First-principles data

Pd4Al7Co (space group Amm2, no. 38), pair arrangement: intermediate by PBEsol+DMFT → max. long-lived d moment (PM state) 1.450 μ_B, largest instantaneous d-shell moment m_inst 1.820 μ_B
Ga5AlAs3Sb3 (space group Pm, no. 6), Zn on the Ga site (ZnGa) (site 3 of 5), 1/10 substitution by DFT-PBEsol → unit cell dimension a 7.173 Å, unit-cell parameter b 4.151 Å, cell parameter along the c axis 10.30 Å, average distance from the dopant site to its 4 nearest neighbors 2.532 Å, relative variation of the volume per atom -0.702 %
CaZnF5 (space group C2/c, no. 15), Hg on the Zn site (HgZn), 1/4 substitution by MACE-MPA-0 (machine-learned potential) → substitution energy 2.32 eV
Sn5GeSe6 (space group C2/m, no. 12) by DFT-HSE06 → calculated band-gap energy 0.00 eV
YSnSe2O (space group P4/nmm, no. 129), neutral Se vacancy (VSe) (4-fold site), 30-atom host supercell by HSE06+D3(BJ) → density of states within about 0.4 eV of the Fermi energy 0.103 states/eV per atom
Hf2PtS6 (space group P-3m1, no. 164), P on the S site (PS) (site 3 of 3), 1/24 substitution by PET-OMat-S+D3(BJ) (machine-learned potential) → substitution energy 2.61 eV
lapieite (CuNiSbS3), (010) surface, 11.1 Å slab by vdW-DF2 → electron affinity 5.30 eV
Ca3Mg6Sb2PAs3 (space group P31m) by r²SCANh → CaMg2PAs–CaMg2SbAs mixing energy (P3m1 endmembers as reference) 3.893 meV per atom